DFT results

Calculations on SrHCl [No. 129] with HSE06 yield a computed band gap of 5.04 eV.
Calculations on Li4CuCl5 [R3m] with r²SCAN+rVV10 yield a computed band gap of 2.27 eV.
Calculations on TlLiO<sub>2</sub> [No. 141] with r2SCAN yield a computed band gap of 0.63 eV.
With r2SCAN, we obtain for PdTl<sub>2</sub>Cl<sub>4</sub> [No. 123] a computed band gap of 1.16 eV.
With r2SCAN, we obtain for double perovskite UMgBa<sub>2</sub>O<sub>6</sub> a computed band gap of 2.31 eV.
Calculations on Ti<sub>2</sub>Nd<sub>2</sub>O<sub>5</sub>Se<sub>2</sub> [No. 139] with HSE06 (remark: 4f levels left out) yield a computed band gap of 1.34 eV.
Calculations on TeO<sub>2</sub> [No. 14] with HSE06 yield a computed band gap of 4.11 eV. In experiments on TeO2 (amorphous), the optical gap is 3.44 eV.
With HSE06, we obtain for Li<sub>2</sub>B<sub>2</sub>O<sub>5</sub> [No. 5] a computed band gap of 6.78 eV.